Simulation summary

transition-state theory on optB88-vdW//r2SCAN+rVV10 (no better than guessing on published processes) gives the initial uptake of MoOCl4 with no inhibitor on bare Cu(111) versus amorphous SiO2 with 4.1 OH per nm² (precursor at 10 Pa) (remark: r2SCAN+rVV10 missed its lab check on sticking probabilities; first steps on ideal surfaces, not a film's selectivity; one patch of a glass that a learned potential made; the limits are for a further step that takes 1 s or no time; the slab has a lower form; this approach missed its lab check on selectivity; uptake on Cu(111) may be too high) a lower limit of log10 of the uptake rate on Cu(111) over that on SiO2 (550 °C) of -0.7 and a upper limit of log10 of the uptake rate on Cu(111) over that on SiO2 (550 °C) of 2.4.